First-principles data

amorphous SiO2 surface bearing 4.1 OH per square nanometre, etch step (*O)SiF3 + HF(g) + HF(g) → *OH + HF(g) + SiF4(g) (HF breaking the last Si-O back bond, with a second HF as the proton's relay; once the site has reacted with 2 HF), Si site, starting bonds (Å): F 1.57, F 1.57, F 1.57, O 1.59, cell 1.45 nm² by ωB97M-V//r2SCAN+rVV10 with a CCSD(T) cluster correction (remark: not checked against measurements; one patch of a glass that a learned potential made; one site of one small amorphous model; the surface is metastable, as it has a lower form) -> total co-adsorption energy of the two molecules in the initial state, negative for binding -1.18 eV, overall reaction energy, separated reactants to separated products -0.03 eV, reaction energy from the separated reactants to the adsorbed products, before desorption -0.66 eV, ΔE_des for both gaseous products 0.63 eV